HSE06 ΔSCF predicts that an Al atom (bonded to 2 O at 1.78 to 1.84 Å, 1 C at 2.00 Å and 1 Al at 2.49 Å; 2.0 Å from the defect's centre; 1.1 Å into the amorphous Al2O3 from the interface at the C face (000-1) of 4H-SiC) at an O vacancy (charge -2; 1.8 Å into the amorphous Al2O3 from the interface at the C face (000-1) of 4H-SiC) in a stack of Al2O3-covered 4H-SiC(0001) (remark: atoms' shifts narrowly missed their lab check; one small model of the interface; the frozen core made Al's shifts 12% off in test molecules) has an Al 2p core-level shift with respect to the mean binding energy in the interior of a-Al2O3 without the defect of -3.06 eV.

HSE06 ΔSCF gives an Al atom (bonded to 1 O at 1.81 Å and 3 N at 1.89 to 1.91 Å; bonded to the added O; 1.7 Å into the Al0.25Ga0.75N from the interface at the N face (000-1) of Al0.25Ga0.75N) at an N dangling bond (backed by two Ga and one Al) with O in place of the N (charge 0; 1.2 Å into the Al0.25Ga0.75N from the interface at the N face (000-1) of Al0.25Ga0.75N) in a stack of Al2O3 film on the Al0.25Ga0.75N(0001) substrate (remark: atoms' shifts narrowly missed their lab check; one small model of the interface; the glass has partly ordered; the frozen core made Al's shifts 12% off in test molecules) a XPS binding-energy shift of Al 2p from the same atom's defect-free value of 0.25 eV.

HSE06 ΔSCF predicts that an Al atom (bonded to 3 O at 1.70 to 1.78 Å and 1 F at 1.76 Å; bonded to the added F; 2.0 Å into the amorphous Al2O3 from the interface) at an O vacancy with added H and F (charge +2; 0.1 Å into the amorphous Al2O3 from the interface) in a stack of amorphous Al2O3 on amorphous InGaZnO4 (remark: atoms' shifts narrowly missed their lab check; one small model of the interface; includes a wider rearrangement of the stack; the frozen core made Al's shifts 12% off in test molecules) has an Al 2p core-level shift with respect to the mean binding energy in the interior of a-Al2O3 without the defect of 0.87 eV.

r2SCAN ΔSCF predicts that a pair made of a La substitutional on Al and a Zn substitutional on Al in corundum (Al2O3) (charge -1, atom: Al with 6 O at 1.84 to 1.98 Å, 2.8 Å from the defect) (remark: such values missed their lab check, which had only other elements) has a ΔEB(Al 2p) relative to the perfect crystal of -0.67 eV, an initial-state component of the aluminum 2p XPS chemical shift, referenced to the defect-free host of -0.64 eV and a final-state relaxation contribution to the Al 2p BE shift from the perfect-lattice value of -0.03 eV.

r2SCAN ΔSCF on HSE06+D3(BJ) geometries predicts that an Al atom (bonded to 4 O at 1.71 to 1.89 Å; 1.7 Å from the defect's centre; 2.0 Å into the amorphous Al2O3 from the interface) at an O dangling bond (backed by two Al) (charge -1; 1.3 Å into the amorphous Al2O3 from the interface) in a stack of amorphous Al2O3 on monolayer WSe2 (remark: atoms' shifts narrowly missed their lab check; one small model of the interface; the frozen core made Al's shifts 12% off in test molecules) has a XPS binding-energy shift of Al 2p from the same atom's defect-free value of -1.19 eV.

PBEsol ΔSCF on r2SCAN geometries predicts that Al on B's site next to N on B's site in h-BN [P63/mmc] (at the measured lattice, charge +2, atom: Al with 4 N at 1.74 to 1.99 Å, part of the defect) (remark: such values missed their lab check, which had only other elements) has an Al 2p BE shift referenced to the aluminum-on-boron defect with charge 0 of 2.46 eV.

PBEsol ΔSCF on HSE06 geometries predicts that an Al atom (bonded to 5 O at 1.75 to 1.98 Å; 2.5 Å from the defect's centre; 2.0 Å into the amorphous Al2O3 from the interface) at an O vacancy with added 2 H (charge +2; 1.0 Å into the amorphous Al2O3 from the interface) in a stack of Al2O3/Si(001) interface (remark: atoms' shifts narrowly missed their lab check; one small model of the interface; includes a wider rearrangement of the stack; the passivant doesn't stay bonded at the defect; the frozen core made Al's shifts 12% off in test molecules) has an Al 2p core-level shift with respect to the mean binding energy in the interior of a-Al2O3 without the defect of 0.08 eV, an initial-state part of ΔEB(Al 2p) w.r.t. the mean EB of interior sites in amorphous Al2O3 with the defect absent of 0.51 eV and a total minus initial-state Al 2p BE shift, both measured from the mean line inside the amorphous Al2O3 with the defect absent of -0.43 eV.

PBEsol ΔSCF on r2SCAN geometries gives a pair made of a B substitutional on Al and a S substitutional on N in w-AlN (charge -1, atom: Al with 3 N at 1.86 to 1.87 Å and 1 S at 2.17 Å, 2.2 Å from the defect) (remark: such values missed their lab check, which had only other elements) a ΔEB(Al 2p) relative to the perfect crystal of -0.45 eV.

PBEsol ΔSCF on HSE06 geometries gives an Al atom (bonded to 4 O at 1.69 to 1.97 Å; 2.8 Å from the defect's centre; 3.4 Å into the amorphous Al2O3 from the interface) at an O vacancy (charge +2; 0.8 Å into the amorphous Al2O3 from the interface) in a stack of cation-terminated In0.5Ga0.5As(001) capped with Al2O3 (remark: atoms' shifts narrowly missed their lab check; one small model of the interface; the alloy is an ordered stand-in; atoms move off their sites; the frozen core made Al's shifts 12% off in test molecules) an Al 2p core-level shift with respect to the mean binding energy in the interior of a-Al2O3 without the defect of 0.76 eV, an initial-state part of ΔEB(Al 2p) w.r.t. the mean EB of interior sites in amorphous Al2O3 with the defect absent of 0.72 eV and a total minus initial-state Al 2p BE shift, both measured from the mean line inside the amorphous Al2O3 with the defect absent of 0.04 eV.

HSE06 ΔSCF predicts that an Al atom (bonded to 5 O at 1.80 to 1.92 Å; 2.3 Å from the defect's centre; 2.1 Å into the amorphous Al2O3 from the interface) at an O vacancy with added F (charge +1; 2.1 Å into the amorphous Al2O3 from the interface) in a stack of a-Al2O3/a-InGaZn4O7 stack (remark: atoms' shifts narrowly missed their lab check; one small model of the interface; the frozen core made Al's shifts 12% off in test molecules) has an Al 2p core-level shift with respect to the mean binding energy in the interior of a-Al2O3 without the defect of 0.14 eV.

LAK ΔSCF on r2SCAN geometries predicts that an Al atom (bonded to 1 O at 1.82 Å and 8 Ti at 2.70 to 3.16 Å; bonded to the added O; in the electrode's outer plane) at interstitial O (1.8 Å into the amorphous HfO2 from the electrode's outer plane) in a stack of Ti3AlC(001)/amorphous HfO2/Ti3AlC(001) (remark: atoms' shifts narrowly missed their lab check; one small model of the interface; the stack's own moments are left out; the frozen core made Al's shifts 12% off in test molecules) has an Al 2p core-level shift relative to the mean binding energy inside the defect-free electrode of 0.50 eV.